DFT results

According to rVV10, cadmium replacing hafnium (Cd_Hf) in 1T-HfTe2 (P-3m1, #164) (substituted fraction x = 1/9) has a density of electronic states g(E) within roughly 0.4 eV on either side of the Fermi level of 0.322 states/eV per atom.
At the vdW-DF2 level, Lu substituting for La in LaTi2Rh2 (I4/mmm) (1 in 5) shows a density of electronic states g(E) within roughly 0.4 eV on either side of the Fermi level of 0.926 states/eV per atom.
At the PBEsol level, carbon replacing nitrogen (C_N) (next to 6 Nb) in ordered Ta0.6Nb0.4N (P-6m2, #187) (C doping level: 6.67%) shows a density of electronic states g(E) within roughly 0.4 eV on either side of the Fermi level of 0.220 states/eV per atom.
According to r2SCAN, zinc replacing rhodium (Zn_Rh) in TiRh3 (Pm-3m, #221) (substituted fraction x = 1/24) has a density of electronic states g(E) within roughly 0.4 eV on either side of the Fermi level of 0.803 states/eV per atom.
According to r2SCAN+D3(BJ), Hf3SSeTe4 (P3m1) has a density of electronic states g(E) within roughly 0.4 eV on either side of the Fermi level of 0.150 states/eV per atom.
At the PBEsol level, cadmium replacing thallium (Cd_Tl) in Li5Tl2 (R-3m, #166) (substituted fraction x = 1/8) shows a density of electronic states g(E) within roughly 0.4 eV on either side of the Fermi level of 0.352 states/eV per atom.
According to PBEsol, antimony replacing tin (Sb_Sn) (site 5 of 5) in ordered Sn0.5Ge0.4Si0.1 (Cm, #8) (Sb doping level: 4%) has a density of electronic states g(E) within roughly 0.4 eV on either side of the Fermi level of 0.148 states/eV per atom.
According to BEEF-vdW, tungsten replacing molybdenum (W_Mo) (site 2 of 2) in K2Mo3As3 (P-6m2, #187) (substituted fraction x = 1/12) has a density of electronic states g(E) within roughly 0.4 eV on either side of the Fermi level of 0.542 states/eV per atom.
At the PBEsol level, TiMo3Ga2C2 (P3m1) shows a density of electronic states g(E) within roughly 0.4 eV on either side of the Fermi level of 0.492 states/eV per atom.
At the LDA level, WVO4 (P-421m, #113) shows a density of electronic states g(E) within roughly 0.4 eV on either side of the Fermi level of 0.415 states/eV per atom.
According to r2SCAN, neutral antisite aluminum on the yttrium sublattice (Al_Y) (next to 6 B, 12 Ni and 2 Y) in YNi3AlB (P6/mmm, #191) (36-atom simulation cell) has a density of electronic states g(E) within roughly 0.4 eV on either side of the Fermi level of 0.528 states/eV per atom.
According to LDA, Au substituting for Pd in PdGa5 (I4/mcm) (1 in 4) (remark: doubtful) has a density of electronic states g(E) within roughly 0.4 eV on either side of the Fermi level of 0.235 states/eV per atom.
According to vdW-DF-C09, CaMgLaPt2 (F222, #22) has a density of electronic states g(E) within roughly 0.4 eV on either side of the Fermi level of 0.548 states/eV per atom.
At the vdW-DF3-opt2 level, neutral antisite magnesium on the bismuth sublattice (Mg_Bi) in Mg2Pd4AuBi (R-3m, #166) (32-atom simulation cell) shows a density of electronic states g(E) within roughly 0.4 eV on either side of the Fermi level of 0.416 states/eV per atom.
According to LDA, TiNbO4 (Pmma, #51) has a density of electronic states g(E) within roughly 0.4 eV on either side of the Fermi level of 0.581 states/eV per atom and a max. atomic spin moment ms of 0.000 μ_B.
At the PBEsol level, Pd7Te (Fm-3m, #225) shows a density of electronic states g(E) within roughly 0.4 eV on either side of the Fermi level of 1.206 states/eV per atom.